orthorhombic LaScTa2O8 [#21]; LAK (remark: doubtful); CBM effective mass 0.52 mₑ
RuPtO4 [Cmmm], (100) surface, 6.4 Å film; MACE-MPA-0 (machine-learned potential); surface energy 0.91 J m⁻²
B2 CsBr; SevenNet-0 (machine-learned potential); enthalpy of formation -1.86 eV per atom [expt.: formation enthalpy -400 kJ/mol (298 K)]
rhombohedral InScZnO4 [#160]; SevenNet-l3i5 (machine-learned potential); volume 13.1 Å^3/atom
rhombohedral TiTa3C3 [#160]; r2SCAN+SOC; density of states within about 0.2 eV of the Fermi energy 0.419 states/eV per atom
tetragonal BaSnF4 [#129], Bi at the Sn position (BiSn), 1 in 4; PBE+D3(BJ); a 4.419 Å; cell parameter along the c axis 10.49 Å; avg. dopant–NN distance (5 neighbors) 2.332 Å; per-atom volume change ΔV/V_0 -2.550 %
tetragonal KAlF4 (100) surface [#119], 11.0 Å film; PBE; EA 2.74 eV
monoclinic SnPtSe4 [#10], freestanding sheet, 2 layers; LDA; EA 4.87 eV